Simulation summary

Within transition-state theory on optB88-vdW//r2SCAN+rVV10 (no better than guessing on published processes), the initial uptake of Mo(CO)6 with no inhibitor on Cu(100), with half a layer of Cl in fourfold hollows (c(2×2)) versus amorphous SiO2 with 4.1 OH per nm² (precursor at 10 Pa) (remark: r2SCAN+rVV10 missed its lab check on sticking probabilities; first steps on ideal surfaces, not a film's selectivity; one patch of a glass that a learned potential made; the slab has a lower form; this approach missed its lab check on selectivity; uptake on Cl-covered Cu may be too high) is found to have a log₁₀ of the ratio of uptake rates, Cl-covered Cu to SiO2, at 150 °C of -7.9, a log₁₀ of the ratio of uptake rates, Cl-covered Cu to SiO2, at 250 °C of -6.2 and a log₁₀ of the ratio of uptake rates, Cl-covered Cu to SiO2, at 350 °C of -5.0.